Calculated properties

According to DFT (LDA), KLaTi2O6 [P4/mmm] (+2.4% shear deformation between [100] and [001]) (remark: doubtful) has a direction-averaged hole mass m_h (harmonic mean) of 1.296 m0.

According to DFT-PBE, SiO2 [Fd-3m] ([001] axis strained uniaxially by +1.2%) (remark: doubtful) has a direction-averaged hole mass m_h (harmonic mean) of 1.418 m0.